Q: What does HSE06 give for NaCaBO3 (space group P63/m)?
A: The computed band gap is 5.05 eV.

Q: What does HSE06 with spin-orbit coupling give for LaAgCdAs2 (space group P3m1)?
A: The computed band gap is 0.96 eV.

Q: What does HSE06 give for ordered Na0.5Li0.5Br (space group Pmc2_1)?
A: The computed band gap is 5.59 eV.

Task: estimate the HSE06 result for the erbium niobium oxide ErNbO4 (space group I4_1/amd) (remark: 4f levels left out).
Answer: computed band gap 5.75 eV

Q: What does HSE06 give for the thallium tungsten oxide Tl2WO4 (space group F-43m)?
A: The computed band gap is 3.38 eV.

Q: What does HSE06 give for Li2MoO3(TeO3) (space group R3)?
A: The computed band gap is 3.64 eV.

Q: What does HSE06+D3 give for H5As3O10 (space group P-1)?
A: The computed band gap is 5.65 eV.

Task: estimate the HSE06 result for the magnesium gallium nitride MgGa4N4 (space group R-3m).
Answer: computed band gap 2.21 eV

Task: estimate the HSE06 result for CsTl2VO4 (space group I-42m).
Answer: computed band gap 1.33 eV

Task: estimate the HSE06 result for KInMo2O8 (space group R-3).
Answer: computed band gap 5.41 eV

Task: estimate the HSE06 result for LuHO (space group F-43m).
Answer: computed band gap 5.04 eV

Task: estimate the HSE06 result for LiLu(CN2)2 (space group C2/m).
Answer: computed band gap 4.39 eV

Q: What does HSE06 give for RbPH2 (space group P2_1/m)?
A: The computed band gap is 2.93 eV.

Task: estimate the HSE06 result for LiAs3O4Cl2 (space group Pc).
Answer: computed band gap 3.79 eV

Task: estimate the HSE06 result for LiSCN (space group R3m).
Answer: computed band gap 4.73 eV

In experiments on LiNbO3 (R3c), the optical gap is 3.8 eV (single crystal, approximate, absorption edge at 330 nm).
Q: What does HSE06 give for ferroelectric LiNbO3 (space group R3c)?
A: The computed band gap is 5.03 eV.